{"formula": "HCOOH adsorbed on Mo(110) precovered with 5.3 Cl per nm²", "case": "1.12 nm² cell", "xc": "rev-vdW-DF2", "remark": "the layer rearranges into a higher form than its reference, and a lower one may exist", "shortest O–Mo bond length between adsorbate and surface [Å]": 2.10, "shortest C–Mo bond length between adsorbate and surface [Å]": 2.43, "maximum O-C bond length within the adsorbate [Å]": 1.47, "carbon–hydrogen bond length in the adsorbate [Å]": 1.10, "oxygen–hydrogen bond length in the adsorbate [Å]": 0.98}